Calculated properties

r2SCAN+D3(BJ) run on hexagonal LaC₈ (space group P6/mmm), (101̄1) facet, film thickness 9.5 Å finished: work function = 1.76 eV
rVV10 run on triclinic Sc₅SeS₅ (space group P1̄), (010) facet, film thickness 16.4 Å finished: work function = 3.70 eV
r2SCAN run on monoclinic AlTi₄Sb (space group C2/m), (110) facet, film thickness 13.6 Å finished: work function = 2.99 eV
PBEsol run on Fe6Ga2Al (space group C2/m), (100) surface, 7.9 Å film (remark: doubtful: the cells may differ in a second way, such as a distortion that only some of them made, so their differences needn't come from the stated change) finished: work function = 3.99 eV
PBEsol+SOC run on orthorhombic neptunium diantimonide (space group Cmce), (110) facet, film thickness 4.3 Å finished: work function = 4.02 eV
HISS run on tetragonal Y₂Ba₂Ge₂O (space group I4/mmm), (100) facet, film thickness 11.6 Å finished: work function = 2.92 eV
HSE06 run on monoclinic aluminum antimonide (space group Cm), (010) facet, film thickness 4.8 Å finished: work function = 3.83 eV [measured: AlSb (zincblende, F-43m): work function = 4.86 eV]
TM run on rhombohedral ZrBaP₂ (space group R3̄m), (112̄0) facet, film thickness 5.9 Å finished: work function = 3.37 eV
vdW-DF-cx run on Sc2Ni6Si, (100) film, about 8 Å thick (on the ordered crystal's own axes), with Co for the outermost Ni finished: work function = 3.72 eV
r2SCAN run on trigonal Co₂RhLa₆ (space group P3̄1m), (112̄0) facet, film thickness 13.9 Å finished: work function = 2.58 eV
r2SCAN run on cubic Ga₆NiLa₂ (space group Fm3̄m), (111) facet, film thickness 10.2 Å finished: work function = 3.80 eV
GAM run on trigonal Zn₃Au₂ (space group P3̄m1), (112̄0) facet, film thickness 8.6 Å finished: work function = 4.33 eV
r2SCAN+rVV10+SOC run on Zr2NiCu (space group P21/m), (001) surface, 11.9 Å film finished: work function = 3.09 eV
LDA run on cubic cobalt diselenide (space group Fd3̄m), (001) facet, film thickness 11.9 Å finished: work function = 5.38 eV
PBEsol run on Sc₃Se, (001) surface slab, ~8 Å thick, outermost Sc replaced by Al finished: work function = 4.04 eV
HSE06 run on tetragonal PtRh₂ (space group I4/mmm), (101) facet, film thickness 10.5 Å finished: work function = 4.86 eV
r2SCAN run on tetragonal Ru₃Sc₄Si (space group P4/mmm), (110) facet, film thickness 9.1 Å finished: work function = 4.15 eV
LDA run on tetragonal AlGa₂LaMg (space group I4̄m2), (100) facet, film thickness 6.5 Å finished: work function = 4.20 eV
r2SCAN run on Zn₂Pt₃V, (110) surface slab, ~8 Å thick ({110} of the parent tetragonal lattice), outermost Pt replaced by Ni (remark: doubtful) finished: work function = 4.31 eV
PBEsol run on Pd2Au3Sn2 (space group C2/m), (010) surface, 5.2 Å film finished: work function = 4.71 eV
PBEsol run on hexagonal PtRhLa₂P₂ (space group P6̄m2), (112̄0) facet, film thickness 6.2 Å finished: work function = 3.61 eV
SG4 run on orthorhombic GaAu (space group Pnma), (110) facet, film thickness 9.3 Å finished: work function = 4.26 eV
PBEsol run on ScZr4N5 (space group I4/m), (110) surface, 5.1 Å film (remark: doubtful) finished: work function = 2.51 eV
r2SCAN run on tetragonal NiCo₂Fe₂ (space group I4mm), (110) facet, film thickness 6.9 Å finished: work function = 4.40 eV
LDA run on FeCo2Ni2 (space group R3m), (11-20) surface, 7.4 Å film finished: work function = 4.27 eV
r2SCAN run on rhombohedral In₄Ag₂PdBa (space group R3̄m), (101̄0) facet, film thickness 5.4 Å finished: work function = 3.60 eV
HSE12s run on rhombohedral Pd₄W (space group R3̄m), (101̄1) facet, film thickness 7.1 Å finished: work function = 4.83 eV
PBEsol run on Fe4IrAl5, (110) film, about 8 Å thick, with Zn for the outermost Al finished: work function = 4.66 eV
r2SCAN run on Hf2WSi2 (space group P4/mbm), (100) surface, 13.2 Å film finished: work function = 4.12 eV
HSE06 run on orthorhombic Ga₅Co₂Ba (space group Immm), (100) facet, film thickness 10.1 Å finished: work function = 3.98 eV
vdW-DF-cx run on rhombohedral Al₂CuAu₄Mg (space group R3̄m), (101̄0) facet, film thickness 5.1 Å (remark: doubtful: the cells may differ in a second way, such as a distortion that only some of them made, so their differences needn't come from the stated change) finished: work function = 4.34 eV
HSE06 run on orthorhombic AuYSi (space group Pnma), (001) facet, film thickness 15.4 Å finished: work function = 3.05 eV